DFT results

TbNi3B2 in P6/mmm, interstitial C / r2SCAN (remark: in a cell of 18 atoms) / interstitial carbon binding energy: -0.71 eV / change in cell volume induced by one extra carbon atom: 8.5 Å3
Tm6Ni16Si7 in Fm-3m, interstitial C / r2SCAN (remark: 4f moments left out) / interstitial carbon binding energy: 0.32 eV / change in cell volume induced by one extra carbon atom: 2.6 Å3 / change in total cell magnetisation on addition of one carbon atom: 0.00 μB
HfTi4Ni15 in P4/m, C interstitial (C_{i}) / r2SCAN / interstitial carbon binding energy: -1.93 eV / change in cell volume induced by one extra carbon atom: 9.7 Å3 / change in total cell magnetisation on addition of one carbon atom: 0.00 μB
TaNi12Ge3 in P4/mmm, C interstitial (C_{i}) / PBEsol / interstitial carbon binding energy: -1.59 eV / change in cell volume induced by one extra carbon atom: 8.4 Å3 / change in total cell magnetisation on addition of one carbon atom: 0.00 μB
Ta3NbNi12 in P4/mmm, C interstitial (C_{i}) / r2SCAN / interstitial carbon binding energy: -1.17 eV / change in cell volume induced by one extra carbon atom: 9.2 Å3 / change in total cell magnetisation on addition of one carbon atom: 0.00 μB
Nb6Ni16Ge3As4 in R-3m, C interstitial (C_{i}) / r2SCAN / interstitial carbon binding energy: 2.74 eV / change in cell volume induced by one extra carbon atom: 1.1 Å3
TcPt4 in R-3m, interstitial C / r2SCAN / interstitial carbon binding energy: -0.51 eV / change in cell volume induced by one extra carbon atom: 7.5 Å3 / change in total cell magnetisation on addition of one carbon atom: 0.00 μB
GdCo3B2 in P6/mmm, C interstitial (C_{i}) / r2SCAN / interstitial carbon binding energy: -1.43 eV / change in cell volume induced by one extra carbon atom: 10.0 Å3 / change in total cell magnetisation on addition of one carbon atom: 1.16 μB
Pd4ZnAs in Pnma, C interstitial (C_{i}) / r2SCAN / interstitial carbon binding energy: -2.11 eV / change in cell volume induced by one extra carbon atom: 4.4 Å3 / change in total cell magnetisation on addition of one carbon atom: 0.00 μB
Ho6Ni13Si3 in R-3m, C interstitial (C_{i}) / r2SCAN (remark: 4f moments left out) / interstitial carbon binding energy: 0.64 eV / change in cell volume induced by one extra carbon atom: -0.2 Å3 / change in total cell magnetisation on addition of one carbon atom: 0.00 μB
Ni3Ge2 in Pnma, interstitial C / r2SCAN / interstitial carbon binding energy: -2.66 eV / change in cell volume induced by one extra carbon atom: 9.5 Å3 / change in total cell magnetisation on addition of one carbon atom: 0.00 μB
TiFe4Si3 in Im-3m, C interstitial (C_{i}) / r2SCAN / interstitial carbon binding energy: -3.65 eV / change in cell volume induced by one extra carbon atom: 10.9 Å3 / change in total cell magnetisation on addition of one carbon atom: 2 μB
EuYPd6 in P4/mmm, C interstitial (C_{i}) / r2SCAN / interstitial carbon binding energy: -0.07 eV / change in cell volume induced by one extra carbon atom: 4.9 Å3 / change in total cell magnetisation on addition of one carbon atom: 0.00 μB
Zr4Ta2Pd16Ga7 in P4/mmm, C interstitial (C_{i}) / r2SCAN / interstitial carbon binding energy: 2.22 eV / change in cell volume induced by one extra carbon atom: 1.5 Å3 / change in total cell magnetisation on addition of one carbon atom: 0.00 μB